crystal & symmetry & case & functional & remark & smallest-magnitude principal value of the ²⁹Si hyperfine tensor [MHz] & middle principal silicon-29 HFC value by magnitude [MHz] & largest-magnitude principal component of A(²⁹Si) [MHz] \\
\hline
diamond cubic Si & Fd$\bar{3}$m, cubic & manganese in an interstitial position, charge +2, spin 5/2, about Td symmetry, nucleus: Si with 4 Si at 2.35 to 2.36 Å, 4.54 Å from the atom with the most spin, mean of 12 alike & HSE & the isotropic part lacks core polarization & -0.80 & -0.84 & -1.53 \\